Q: What does optB88-vdW//rev-vdW-DF2 give for the formation of NH2* and H* from NH3* on the Ru(0001) slab with EtCp preadsorbed at a surface density of 1.9 nm⁻² (periodic surface cell of 1.59 square nanometres) (remark: the same calculation in rev-vdW-DF2 missed its lab check on clean surfaces' barriers; the clean surface's cell may differ in width)?
A: The change in apparent activation energy relative to the clean surface, both measured from the gas phase is 0.23 eV.

Task: estimate the PBEsol result for the band of the bend of SiH bonded to three Si (mixed with the bend of SiH bonded to Ge and two Si; 2 modes per cell) at the reacting site after the step SiH2Cl2(g) → SiHCl2* + H* (at two bonded surface atoms (bare Ge and bare Ge)) on otherwise H-terminated Si(110) (slab model with a cell area of 1.3 nm²) (remark: the product may have lower forms).
Answer: intensity-weighted centroid of the harmonic frequencies 595 cm^-1

Q: What does PBE0-D3(BJ)//ωB97X-D3(BJ) give for the gas-phase dissociative ionization e⁻ + SnMe2F2 → SnMe2F⁺ + F + 2 e⁻ (remark: not checked against measurements)?
A: The thermochemical threshold Eth(0 K) is 12.10 eV.

Q: What does r2SCAN on HSE06 geometries give for a carbon–hydrogen defect pair (C_{N}–H_{i}) in sinoite (Si2N2O) (charge -1, spin 1/2, about C1 symmetry, nucleus: Si with 1 O at 1.63 Å, 2 N at 1.73 to 1.75 Å and 1 C at 1.77 Å, 2.65 Å from the atom with the most spin) (remark: this charge is never the stable one; the isotropic part lacks core polarization)?
A: The ²⁹Si a_iso is 9.88 MHz and the anisotropic ²⁹Si hyperfine constant b (A∥ = a + 2b) is -2.61 MHz.

Task: estimate the RPBE//r2SCAN+rVV10 result for the ligand transfer F* + BCl3 → Cl* + BFCl2, which hands Cl to a top Ga atom (originally bonded to 5 F) on GaF3(01-12) (5-fold-coordinated site) (in-plane supercell area: 2.01 nm2) (remark: not checked against measurements; the ligand ends on another atom).
Answer: reaction energy ΔE = E(separated products) − E(separated reactants) -0.66 eV and E_des(product) -0.91 eV

Task: estimate the PW6B95-D3(BJ)//ωB97X-D3(BJ) result for the homogeneous gas reaction in which Ga(C2H5)3 and Al(CH3)3 swap ligands to yield Ga(C2H5)2(CH3) and Al(C2H5)(CH3)2 (remark: not checked against measurements).
Answer: ΔH_rxn at 298 K 2.4 kJ mol⁻¹

Task: estimate the PBEsol ΔSCF on HSE06 geometries result for an O atom (bonded to 2 Si at 1.62 to 1.65 Å with an angle of 137°; 2.2 Å from the defect's centre; 1.9 Å into the amorphous SiO2 from the interface) at a Si dangling bond (backed by three O) with added Cl (charge 0; 2.9 Å into the amorphous SiO2 from the interface) in a stack of Si(001) with an overlayer of SiO2 (remark: atoms' shifts narrowly missed their lab check; one small model of the interface).
Answer: O 1s binding energy shift with respect to the same atom without the defect 0.30 eV, initial-state term of ΔEB(O 1s) relative to the same atom in the defect-free model 0.30 eV and contribution of final-state screening to the oxygen 1s XPS shift compared with the same atom without the defect 0.00 eV

Q: What does r2SCAN+rVV10 give for one Na adatom on free-standing monolayer 1H-MoS2 carrying a columnar O double substitution of S (at the site where it adsorbs) (remark: this method missed its lab check)?
A: The magnitude of z relative to the sheet midplane is 3.18 Å.

Task: estimate the LAK on r2SCAN geometries result for an In atom (neighbours O at 2.15, 2.16, 2.18, 2.20, 2.22 and 2.27 Å; nearest metal In at 3.04 Å; 5.94 Å from the defect) at an O vacancy holding one H (charge 0; as H on metal; the missing O was bonded to 3 In and 1 Zn; nearest metals Zn at 2.1 Å, In at 2.1 Å, In at 2.2 Å, In at 2.4 Å and In at 3.4 Å) in amorphous InZnO_x (In/Zn = 5/1) (remark: a learned potential made the glass; it may ionize in a larger cell; this form is never the stable one in HSE06).
Answer: s-orbital spin population in the atom's PAW sphere 0.001 electrons, spin-up minus spin-down p occupancy of the atom's PAW sphere 0.000 electrons and d contribution to the atomic spin moment inside the PAW sphere 0.000 electrons

Task: estimate the LAK on r2SCAN+rVV10 geometries result for phosphorus-doped 2H-MoSe2 (P63/mmc) at a doping level of 6.7×10²⁰ atoms/cm³ (2.08% Se-site substitution) (layered bulk crystal, periodic neutral dopants, pristine r2SCAN+rVV10 cell, no SOC) (remark: the same calculation in HSE06 missed its lab check; the sampled k-points may miss some valleys).
Answer: m*_opt (holes) 1.03 m_e and bare free-carrier plasmon energy 0.948 eV

Q: What does B2GP-PLYP-D3(BJ)//ωB97X-D3(BJ) give for the gas-phase dissociative ionization e⁻ + CoCp(N2) → Co(N2) + Cp⁺ + 2 e⁻ (remark: not checked against measurements; a ground state's spin is unsure)?
A: The thermochemical threshold Eth(0 K) is 12.10 eV.

Task: estimate the HSE06 ΔSCF on r2SCAN geometries result for an O atom (neighbours Zn at 2.02 Å (which has 4 O), Zn at 2.04 Å (4 O), In at 2.12 Å (5 O), Zn at 2.21 Å (5 O); 2.69 Å from the defect) at an O vacancy (charge +2; the missing O was bonded to 2 In and 1 Zn; nearest metals Zn at 2.1 Å, In at 2.2 Å, In at 2.3 Å, In at 3.3 Å and Zn at 3.5 Å) in In-Ga-Zn oxide (amorphous, 2:1:3 metal atomic ratio) (remark: not checked against measurements; a learned potential made the glass; without the cell's charged background, about 0.2 eV higher per unit of positive charge).
Answer: O 1s core-level binding energy shift relative to the O average in the defect-free film 0.04 eV

Q: What does B3LYP-D4/C-PCM give for the second transition state in the aqueous cleavage of the Si-N bond of Si(OSi(OH)3)(OH)2-NHSiH3 (a cluster model of nitride with silica on it) by HF2⁻ (3 further explicit waters, etchant at 1 mol/L, associative path; at this point: 2 H transfers)?
A: The Si–N(leaving group) distance is 1.802 Å and the abs(ν_imag) is 841 cm^-1.

Task: estimate the rev-vdW-DF2 on r2SCAN+rVV10 geometries result for a single S atom interacting with a free-standing graphene sheet with one C vacancy (remark: r2SCAN+rVV10 missed the one such barrier measured; partly strain, at r2SCAN+rVV10's lattice constant).
Answer: energy at the permeation saddle point (free-atom limit taken as zero) -4.61 eV

Task: estimate the transition-state theory on r2SCAN+rVV10 result for the reaction O-H* + AlMe2(OiPr) → O-AlMe2* + iPrOH (AlMe2(OiPr) = isopropoxodimethylaluminium) at a full inhibitor layer of (dimethylamino)trimethylsilane (bound by SiMe3(NMe2) + H* → SiC3H9* + C2H7N; 2.8 per nm²), less one molecule per cell, on a-SiO2 with a surface OH coverage of 4.1 per nm² (A = 1.45 nm², P = 10 Pa) (remark: not checked against measurements; one patch of a glass that a learned potential made; the slab has a lower form; with estimated vibrations).
Answer: kB T² d ln k_des/dT for the gaseous product at 250 °C 0.56 eV, log10 of the prefactor of desorption of the gaseous product in s⁻¹ at 250 °C 17.0 and common logarithm of k_des in s⁻¹ for the volatile product at 250 °C 11.6

Task: estimate the r2SCAN+rVV10 result for the etch step *HfBr2 + HBr(g) → *HfBr2-Br + H (on 1 O) (HBr splitting its H-Br bond; once the site has reacted with 2 HBr) on pristine amorphous HfO2 surface (in-plane supercell area: 1.19 nm2) (remark: not checked against measurements; one patch of a glass that a learned potential made; other bonds change too; the product isn't quite the equation's).
Answer: reaction energy referenced to the separated reactants -1.81 eV

Task: estimate the r2SCAN molecular dynamics result for the recoil ejection of Al from the surface of pristine AlN(10-10) (single recoil event of 13.92 eV, Al knocked outward at 0° to the surface normal, starting 0.21 Å below the highest atom, 3 Al-N bonds to the substrate, 0.93 nm² supercell at 0 K).
Answer: local magnetic moment in the atomic spheres of the Al at 5.49 fs 0.00 Bohr magnetons, local magnetic moment in the atomic spheres of the Al at 11.51 fs 0.19 Bohr magnetons, local magnetic moment in the atomic spheres of the Al at 17.22 fs 0.21 Bohr magnetons, local magnetic moment in the atomic spheres of the Al at 25.21 fs 0.01 Bohr magnetons, local magnetic moment in the atomic spheres of the Al at 34.24 fs 0.01 Bohr magnetons and local magnetic moment in the atomic spheres of the Al at 42.66 fs 0.01 Bohr magnetons

Task: estimate the optB88-vdW//rev-vdW-DF2 result for the reaction Rh(acac)(cod)* → Rh(CH3C(O)CHC(CH2)O)(cod)* + H* on Rh(111) precovered with 2.5 CH3 per nm² (1.57 nm² cell, acac: acetylacetonate, cod: 1,5-cyclooctadiene) (remark: the same calculation in rev-vdW-DF2 missed its lab check on clean surfaces' barriers; the layer rearranges into a higher form than its reference, and a lower one may exist; the search may have missed a lower arrangement of the layer).
Answer: energy barrier for the surface reaction from the adsorbed initial state 0.59 eV

Task: estimate the LAK on r2SCAN geometries result for the monoclinic β polymorph of Ga2O3 (C2/m) with O-site S doping (site fraction 5.56%, dopant density 3.2×10²¹/cm³) (periodic array of neutral dopants, site beside 3 Ga (1 of them tetrahedral), at the undoped r2SCAN lattice, no spin-orbit coupling) (remark: not checked against measurements; the valence band edge is ill-defined).
Answer: computed mean energy of the lowest impurity band in the gap (above the valence band edge) 0.23 eV, computed bottom of the lowest impurity band in the gap (above the valence band edge) 0.04 eV, computed top of the lowest impurity band in the gap (above the valence band edge) 0.40 eV, filling of the lowest impurity band in the gap 100 %, share on S of the lowest impurity band in the gap 29 % and share on S's neighbors of the lowest impurity band in the gap 9 %

Q: What does r2SCAN give for interstitial H near the interface of amorphous HfO2 on amorphous InGa3Zn2O8 (3.8 Å into the amorphous HfO2 from interface 2, bonded to 1 O at charge +1, bonded to 3 Hf at charge -1) (remark: one site in one model; one charge is only metastable; includes a wider rearrangement of the stack; the same calculation in HSE06 missed its lab check)?
A: The E(+1/-1) − EV, with EV of amorphous InGa3Zn2O8 is 2.75 eV.

Task: estimate the ωB97M-V//r2SCAN+rVV10 result for the reaction Al(NMe2)* + 2 F* → Al vacancy + AlF2(NMe2)(g) at a top Al atom (originally bonded to 4 F and 2 O) on amorphous AlOF (in a rebuilt form of the surface, 1.39 nm² cell) (remark: not checked against measurements; one site of one small amorphous model).
Answer: desorption energy of the etching product 5.58 eV

Task: estimate the rev-vdW-DF2 result for COOH on Al/Ni-terminated NiAl(110).
Answer: net charge of the adsorbed species by Bader analysis -0.67 e, adsorption-induced work function change at a coverage of one adsorbate per 0.94 nm² 0.05 eV and wavenumber of the stiffest harmonic adsorbate mode 3588 cm^-1

Q: What does HSE06-D3(BJ)//r2SCAN+rVV10 give for the etch step PF3(g) → F (on 1 Ga) + PF2 (on 1 Ga and 1 N) (PF3 breaking its P-F bond) on bare (10-10) surface of GaN (lateral cell size: 0.99 nm²) (remark: not checked against measurements; the path starts from an adduct; the saddle covers only a later part of the step)?
A: The energy barrier from the adsorbed reactants to the transition state is 0.05 eV, the ΔE‡ measured from the separated reactants is -0.69 eV and the overall energy barrier (largest rise from any state to a later one) is 0.05 eV.

Q: What does LDA give for Ba3Hf2O7 in the Ruddlesden-Popper structure ((001) film coherently strained by 0% in plane, I4/mmm, undistorted RP cell frame with a ≤ b) (remark: the same calculation in PBEsol on the r2SCAN+rVV10 structure missed its lab check)?
A: The aa component of the electronic dielectric tensor is 4.54, the high-frequency dielectric constant along b is 4.54 and the optical dielectric constant along the c axis is 4.61.